Computed values

| compound | space group | method | result |
|---|---|---|---|
| LiScSiO4 | Pnma | r2SCAN | Vzz(Li) 0.103 ×10²¹ V/m²; EFG asymmetry parameter η at the Li site 0.85; modulus of the lithium nuclear quadrupole coupling e²Qq/h 0.100 MHz; highest nuclear quadrupole resonance frequency of lithium 0.056 MHz; Vzz(Sc) 3.52 ×10²¹ V/m²; EFG asymmetry parameter η at the Sc site 0.51 |
| Sr3Pt2Bi4 | No. 12 | r2SCAN+rVV10 | ε1 at 633 nm 0.64; imaginary dielectric function ε2(633 nm) 13 |